r2SCAN predicts that tetragonal Zr2NiN2 (I4/mmm) has a states at the Fermi level of 0.40 per eV per atom.
r2SCAN predicts that monoclinic SnGa3Pt2Ca2 (Cm) has a states at the Fermi level of 0.33 per eV per atom.
r2SCAN predicts that tetragonal CuPd4Sr2Ge3 (P-4m2) has a states at the Fermi level of 0.47 per eV per atom.
r2SCAN gives Sc3Ga2 (I4/mcm) a states at the Fermi level of 0.33 per eV per atom.